Calculated properties

Formula; Symmetry; System; Theory; Remark; Result
LiBi2NbO6 (lithium bismuth niobium oxide); P21/c; -; DSH; -; calculated smallest direct gap 3.942 eV
LiMnIrO6 (lithium manganese iridium oxide); P-31c; -; DFT-r2SCAN; doubtful: the average over energy may be far from the value at the Fermi level itself, and can even change the other way; "D(E) averaged from about 0.4 eV below to about 0.4 eV above EF 0.370 states/eV per atom; near-EF spin polarization -50.90 %"
In2F3 (indium fluoride); C2/m; -; PET-MAD-S 1.6 (machine-learned potential); -; formation energy -2.25 eV/atom
intermetallic YAg2Ga2; I4/mmm; external pressure of 5 GPa; vdW-DF; -; calculated band gap Eg 0.00 eV